Simulation summary

Calculations on ordered Ta0.5Nb0.5C (space group P63/mmc, No. 194) with r²SCAN yield a compression modulus of 325 GPa.
Calculations on Li2SrBr4 (space group C2/m, No. 12) with r²SCAN yield a compression modulus of 13 GPa.
With r²SCAN, we obtain for AcGe2 (space group Cmmm, No. 65) a magnetic moment of 0.00 μB/atom.
Calculations on the (100) surface of CaCoSi2 (space group P21/m, No. 11) with RPBE yield an adsorption energy of atomic nitrogen at the GGA-RPBE level of -0.25 eV.
Calculations on the (10-10) surface of Nd3BeAlS7 (space group P63, No. 173) (same orientation, cut at a different position) with r²SCAN yield a specific surface energy of 0.77 J/m2.
Calculations on Lu2Th(CN2)5 (space group Pmmm, No. 47) with r²SCAN yield a shear modulus of elasticity of 22 GPa and a Young's modulus (Y) of 61 GPa.
With r²SCAN, we obtain for ScTi3Sn7SbO16 (space group C2/m) a magnetic moment of 0.00 μB/atom.
With r²SCAN, we obtain for beryllium molybdate (BeMoO4) (space group P3121, No. 152) a shear modulus of elasticity of 21 GPa and a Young's modulus (Y) of 43 GPa.
Calculations on MgZrBi (space group P4/nmm, No. 129) with r2SCAN+rVV10 yield a formation energy of -0.45 eV/atom.
With LDA, we obtain for CuAu2Al2 (space group P-3m1, No. 164) an average volume per atom of 15.7 Å³/atom.
With rev-vdW-DF2, we obtain for BiCuSnO2S (space group P4/nmm, No. 129) an average volume per atom of 16.8 Å³/atom.
With r²SCAN, we obtain for Sr2Ce2O5 (space group Cmcm, No. 63) (elements: metals) an energy cost of the most favourable interchange of two atoms of different species of 0.13 eV.
With r²SCAN, we obtain for La2GaSe (space group Cmcm) a theoretical density of 6.16 g/cm^3, an energy above the convex hull of competing phases of 30 meV/atom, a cohesive energy per atom of 4.77 eV/atom and a DOS at the Fermi level of 0.56 per eV per atom.
Calculations on the (101) surface of Ni5B3 (space group I4/mcm, No. 140) (spin-restricted) with r²SCAN yield a workfunction of 5.06 eV.
Calculations on Sc2TiO5 (space group P21/m) with HSE06 yield a magnetic moment of 0.00 μB/atom.
Calculations on the (10-12) surface of Sc2Co3Ga (space group P63/mmc, No. 194) with r²SCAN yield a specific surface energy of 1.99 J/m2.